At the r²SCAN+rVV10 level, orthorhombic BaZnOS(010) on tetragonal CuAlS2(101) shows a work of separation of 0.73 J/m², a shortest distance across of 2.34 Å and an interface dipole of -1.61 eV.
At the r²SCAN+rVV10 level, the Pb(001)/rock salt-structured LiF(001) interface (remark: this method failed a lab check: a work of adhesion's change between two substrates) shows a work of separation of 0.23 J/m², a work of adhesion (at most twice the metal's surface energy) of 0.23 J/m² and a contact angle of 121 degrees.